Compound  Symmetry  Functional  Average volume per atom [Å³/atom]
BiSb3Te6  Pm  PBE+D3(BJ)  32.1